Calculated properties

formula	symmetry	method	remark	result
amorphous SiO2/HfO2 with an oxide layer of 75% Ca and 25% Al	-	r²SCAN	a learned potential made the glass	ΔV_th -0.668 V; increase in stack thickness 2.00 Å; per-cation energy referenced to the corresponding crystalline oxide -0.529 eV
P63/mmc Ru(10-10) on P-4m2 Ga2AsP(001) [zincblende (100)]	-	r²SCAN+rVV10 with HSE06 band edges	this method failed a lab check: a barrier's change between two metals on one substrate	Φ_Bn 1.04 eV; Φ_Bp 0.723 eV
ZrSe3(001)/BaSiO3(001) heterojunction	-	r²SCAN+rVV10 with HSE06 band edges	-	VBO (ZrSe3 relative to BaSiO3) 1.10 eV; CBO (ZrSe3 relative to BaSiO3) -4.41 eV
F-43m CdTe(111)B on I41/amd TaBO4(110)	-	r²SCAN+rVV10	-	minimum distance across the interface d_min 2.28 Å
CsPbCl3(100) with an Ag(100) overlayer	-	r²SCAN+rVV10	-	minimum distance across the interface d_min 2.85 Å; interfacial dipole energy 0.354 eV
TiAl(101) on KCl(110) (rock salt structure)	-	r²SCAN+rVV10	this method failed a lab check: a work of adhesion's change between two substrates	reversible work per unit area to separate the interface into two free surfaces 0.490 J/m2; effective work of adhesion min(W_sep, 2γ_metal) 0.492 J/m2; contact angle (CA) 139 °
PrCd(111) with a Sm(0001) overlayer	-	r²SCAN+rVV10	-	work per unit area to separate the interface into two free surfaces 1.96 J/m2; minimum distance across the interface d_min 3.01 Å; contact potential -0.337 eV
Pt(111) on BaO(110) (rock salt structure)	-	r²SCAN+rVV10	this method failed a lab check: a work of adhesion's change between two substrates	reversible work per unit area to separate the interface into two free surfaces 1.45 J/m2; effective work of adhesion min(W_sep, 2γ_metal) 1.45 J/m2; contact angle (CA) 108 °
ScSe5	Cmcm	r²SCAN	-	average volume per atom 27 Å³ per atom
vertical ZrSSe/ZrSeS heterostructure of monolayers	-	r²SCAN+rVV10	-	binding energy between the layers 13.6 meV/Å^2; vdW gap width 3.35 Å; interface dipole potential step -0.0172 eV
ScSi(001) with a monoclinic MoO2(010) overlayer, fit 4	-	r²SCAN+rVV10	-	work per unit area to separate the interface into two free surfaces 2.31 J/m2; minimum distance across the interface d_min 1.89 Å; contact potential 2.41 eV
Be(0001)/Ca4As2O(101)	-	r²SCAN+rVV10 with HSE06 band edges	this method failed a lab check: a barrier's change between two metals on one substrate	Φ_Bn 0.715 eV; Φ_Bp 1.14 eV
Sc2CuSe4	Fd-3m	r²SCAN	-	shear elastic modulus 23 GPa; Young's modulus 61 GPa
Fe2O3(01-12)/GdTaO4(001) heterojunction	-	r²SCAN+rVV10 with HSE06 band edges	4f levels left out	VBO (Fe2O3 relative to GdTaO4) 0.440 eV; CBO (Fe2O3 relative to GdTaO4) -1.72 eV
Ca2Si(001) with a SrWO4(112) overlayer	-	r²SCAN+rVV10	-	work per unit area to separate the interface into two free surfaces 1.10 J/m2; minimum distance across the interface d_min 2.25 Å; interfacial dipole energy 0.283 eV
K2UO4(001) with a TiN(100) overlayer	-	r²SCAN+rVV10	this method failed a lab check: work of separation	work per unit area to separate the interface into two free surfaces 0.769 J/m2
PrOBr(001) with an YCuO2(11-20) overlayer	-	r²SCAN+rVV10	-	work per unit area to separate the interface into two free surfaces 0.360 J/m2; minimum distance across the interface d_min 3.05 Å; interfacial dipole energy 0.0174 eV
Ge/Al0.8125Ga0.1875As on Ge(110)	-	HSE06 + spin-orbit coupling	-	VBO (Ge relative to Al0.8125Ga0.1875As) 1.13 eV; calculated band gap of Ge 0.716 eV; calculated band gap of Al0.8125Ga0.1875As 1.96 eV
Na2PtO2(001) with a Cu3VSe4(110) overlayer	-	r²SCAN+rVV10	-	work per unit area to separate the interface into two free surfaces 0.965 J/m2; minimum distance across the interface d_min 1.84 Å; interfacial dipole energy 0.788 eV
Bi2GeO5(100) with a HfGe2(010) overlayer	-	r²SCAN+rVV10	this method failed a lab check: work of separation	work per unit area to separate the interface into two free surfaces 2.53 J/m2
AlP(100) with a rhombohedral LaAlO3(01-12) overlayer, fit 2	-	r²SCAN+rVV10	-	minimum distance across the interface d_min 1.73 Å
In0.25Al0.75P/Al0.125Ga0.875As on GaAs(001)	-	HSE06 + spin-orbit coupling	-	CBO (Al0.125Ga0.875As relative to In0.25Al0.75P) 0.147 eV; VBO (In0.25Al0.75P relative to Al0.125Ga0.875As) -0.757 eV; calculated band gap of In0.25Al0.75P 2.05 eV; calculated band gap of Al0.125Ga0.875As 1.44 eV
monolayer PdSe2 on Cu(111)	-	r²SCAN+rVV10	the sheet didn't stay whole	unrelaxed W_sep 1.89 J/m2; height of the monolayer above the substrate surface 2.11 Å; WF of the contact 4.95 eV; sheet-induced vacuum level shift 0.0763 eV
Ba4As2O(101) with a Ti(10-10) overlayer, fit 4	-	r²SCAN+rVV10	-	minimum distance across the interface d_min 1.83 Å; interfacial dipole energy 3.28 eV